Computed values

PtBe12 in I4/mmm; DFT (r2SCAN); imaginary part of the interband dielectric function at 3 eV 17; imaginary part of the interband dielectric function at 5 eV 11
Y$_{4}$CSe in C2/c, No. 15; DFT (r2SCAN); plasma frequency ω$_{p}$ 1.79 eV; root-mean-square Fermi velocity 2.40 ×10⁵ m/s; figure of merit ρ$_{0λ}$ 39.4 ×10⁻¹⁶ Ω m²; smallest principal plasma frequency 0.81 eV; maximum plasma frequency 2.37 eV; product of resistivity and electron mean free path along the most favourable axis 22.4 ×10⁻¹⁶ Ω m²
Al$_{4}$MnHgSe$_{8}$ in P$\bar{4}$, No. 81; r2SCAN+rVV10; net magnetic moment μ 0.00 Bohr magnetons per atom
Cu$_{2}$MgLa in Pmmn, No. 59; DFT (r2SCAN); closest Mg–Cu contact distance 2.71 Å; closest La–Cu contact distance 2.87 Å
hexagonal AuSc3N2 in P63/mmc; DFT (r2SCAN); J$_{s}$ 0.077 T; degree of spin polarisation at the Fermi energy -20 %
AgPdSc$_{2}$ in P4/mmm, No. 123; DFT (r2SCAN); spectral width of the indefinite-permittivity range 0.00 eV; mean imaginary dielectric constant ε₂ due to interband transitions at wavelengths of 800 to 2500 nm 10
Zr2TiSn in P4/mmm; DFT (r2SCAN); DOS(E$_{F}$) 0.88 per eV per atom
B2 ThAs; DFT (r2SCAN); imaginary part of the interband dielectric function at 3 eV 21; imaginary part of the interband dielectric function at 5 eV 14